Relaxed structures from a DFT study of AlH(CH3)2 adsorbed on Al/Ni-terminated NiAl(110) precovered with 2.4 acac per nm²

They can include metastable forms and reference structures, such as a clean host or a free molecule. Learned potentials proposed many of the starting structures, and made any amorphous part.

A slab (Al57C22H35Ni56O8), relaxed in rev-vdW-DF2 with the first 56 atoms held:
178
Lattice="14.112 0 0 -4.704 11.6418 0 0 0 30" pbc="T T F"
Ni 0 0 6
Ni 7.056 0 6
Al 4.704 0.832 6
Al 11.76 0.832 6
Ni 2.352 1.663 6
Ni 9.408 1.663 6
Al 0 2.495 6
Al 7.056 2.495 6
Ni 4.704 3.326 6
Ni 11.76 3.326 6
Al 2.352 4.158 6
Al 9.408 4.158 6
Ni 0 4.989 6
Ni 7.056 4.989 6
Al -2.352 5.821 6
Al 4.704 5.821 6
Ni 2.352 6.652 6
Ni 9.408 6.652 6
Al 0 7.484 6
Al 7.056 7.484 6
Ni -2.352 8.316 6
Ni 4.704 8.316 6
Al 2.352 9.147 6
Al 9.408 9.147 6
Ni 0 9.979 6
Ni 7.056 9.979 6
Al -2.352 10.81 6
Al 4.704 10.81 6
Ni 3.528 0 8.037
Ni 10.584 0 8.037
Al 1.176 0.832 8.037
Al 8.232 0.832 8.037
Ni 5.88 1.663 8.037
Ni 12.936 1.663 8.037
Al 3.528 2.495 8.037
Al 10.584 2.495 8.037
Ni 1.176 3.326 8.037
Ni 8.232 3.326 8.037
Al -1.176 4.158 8.037
Al 5.88 4.158 8.037
Ni 3.528 4.989 8.037
Ni 10.584 4.989 8.037
Al 1.176 5.821 8.037
Al 8.232 5.821 8.037
Ni -1.176 6.652 8.037
Ni 5.88 6.652 8.037
Al 3.528 7.484 8.037
Al 10.584 7.484 8.037
Ni 1.176 8.316 8.037
Ni 8.232 8.316 8.037
Al -1.176 9.147 8.037
Al 5.88 9.147 8.037
Ni -3.528 9.979 8.037
Ni 3.528 9.979 8.037
Al 1.176 10.81 8.037
Al 8.232 10.81 8.037
Ni 2.367 1.679 10.03
Ni 9.423 1.678 10.033
Al 0.009 2.49 10.031
Al 7.064 2.489 10.029
Al 2.357 4.161 10.048
Al 9.411 4.16 10.047
Al -2.352 5.824 10.043
Al 4.704 5.823 10.044
Ni 2.353 6.652 9.994
Ni 9.407 6.652 9.992
Al 0.006 7.481 10.047
Al 7.061 7.479 10.048
Al 2.348 9.139 10.045
Al 9.403 9.138 10.045
Al -2.36 10.811 10.035
Al 4.696 10.81 10.035
Ni 2.335 11.623 10.039
Ni 9.39 11.623 10.041
Al 4.707 0.833 10.057
Al 11.762 0.831 10.057
Ni 4.713 3.33 10.143
Ni 11.766 3.329 10.144
Ni -0.019 4.973 10.058
Ni 7.037 4.973 10.059
Ni -2.33 8.33 10.062
Ni 4.726 8.328 10.061
Ni -0.004 9.976 10.148
Ni 7.051 9.974 10.147
Ni 5.914 1.677 11.919
Ni 12.97 1.675 11.919
Ni 1.176 3.317 11.927
Ni 8.229 3.316 11.925
Ni 3.541 4.992 11.932
Ni 10.592 4.992 11.929
Ni -1.168 6.648 11.932
Ni 5.886 6.645 11.934
Ni 1.18 8.307 11.944
Ni 8.235 8.305 11.944
Ni -3.54 9.967 11.925
Ni 3.519 9.966 11.927
Ni -1.192 11.63 11.913
Ni 5.863 11.625 11.913
Al 1.185 0.822 12.151
Al 8.239 0.82 12.151
Al 1.203 5.825 12.158
Al 8.256 5.824 12.159
Al 3.515 7.463 12.162
Al 10.569 7.463 12.159
Al 3.52 2.461 12.388
Al 10.577 2.459 12.38
Al -1.142 4.164 12.424
Al 5.911 4.16 12.434
Al -1.19 9.118 12.407
Al 5.867 9.113 12.413
Al 1.196 10.82 12.406
Al 8.252 10.818 12.404
O 3.635 2.614 14.229
O 10.664 2.599 14.223
O 5.945 4.239 14.29
O -1.156 4.258 14.28
O -1.26 9.191 14.252
O 5.805 9.18 14.26
O 8.114 10.847 14.25
O 1.056 10.855 14.251
H 1.177 3.321 15.019
H 13.101 1.674 15.13
H 8.204 3.228 15.068
H -3.705 9.914 15.107
H 3.362 9.899 15.118
H 6.059 1.67 15.158
C 3.282 3.342 15.228
C 10.313 3.317 15.229
H -1.061 6.779 15.191
C -1.593 9.946 15.239
C 5.474 9.936 15.247
C 7.516 11.395 15.248
C -1.771 4.788 15.279
C 5.345 4.761 15.303
H 6.113 6.734 15.263
C 0.456 11.396 15.252
C -0.802 10.996 15.729
C 6.262 10.99 15.732
C 8.978 2.993 15.825
C 1.925 3.06 15.794
C 4.084 4.359 15.768
C 11.091 4.36 15.753
C 5.895 0.881 15.915
C 12.951 0.89 15.895
C -1.076 5.949 15.924
C 4.139 9.645 15.864
C -2.929 9.656 15.854
H 8.911 1.909 16.008
H 1.82 1.979 15.973
C 6.076 5.886 15.973
H -3.032 8.576 16.041
H -0.024 5.695 16.123
H 4.04 8.565 16.054
H 6.889 0.53 16.233
H -0.161 0.551 16.207
H 7.121 5.596 16.164
H 3.694 4.881 16.642
H 10.689 4.885 16.621
H -1.189 11.537 16.593
H 5.876 11.533 16.595
H 1.715 3.621 16.714
H 8.773 3.551 16.748
H 5.356 1.299 16.774
H 12.416 1.313 16.755
H -1.568 6.281 16.848
H -3.107 10.217 16.78
H 3.961 10.209 16.789
H 5.599 6.208 16.908
H 6.426 3.341 18.185
C 6.162 3.445 19.249
H 5.265 4.089 19.282
H 5.852 2.458 19.627
H 8.65 5.224 19.591
Al 7.613 4.233 20.309
C 7.871 3.82 22.208
H 8.796 3.228 22.332
H 7.048 3.238 22.648
H 8.011 4.728 22.814
